Simulation summary

| crystal | space group | case | theory | remark | substitution energy [eV] |
|---|---|---|---|---|---|
| tetragonal FeSi₂ | P4/mmm | substitutional ruthenium impurity at the silicon site (Ru_Si), 1 of 16 replaced | PBEsol | - | 1.24 |
| SrY2O4 | Fd-3m | Ca substituting for Y, 1 in 8 | PBEsol | - | 3.99 |
| L12 TaCo₃ | Pm3̄m | substitutional manganese impurity at the cobalt site (Mn_Co), 1 of 24 replaced | PET-OMat-S (machine-learned potential) | - | 0.42 |
| A15 Nb₃Au | - | substitutional bismuth impurity at the niobium site (Bi_Nb), 1 of 24 replaced | PBEsol | - | 1.10 |
| tetragonal Sn₃Si₅ | I4̄2m | substitutional antimony impurity at the tin site (Sb_Sn) (site 2 of 2), 1 of 15 replaced | LDA | doubtful | 0.74 |
| purple plague (AuAl₂) | - | substitutional niobium impurity at the gold site (Nb_Au), 1 of 8 replaced | BEEF-vdW | doubtful: it includes the strain energy of another functional's geometry | 2.37 |
| Sr2MgAu4In3 | C222 | Cd substituting for Au (site 1 of 3), 1 in 12 | SevenNet-l3i5 (machine-learned potential) | - | 0.48 |
| alpha-quartz SiO₂ | - | substitutional iron impurity at the silicon site (Fe_Si), 1 of 9 replaced | r2SCAN | doubtful | 6.43 |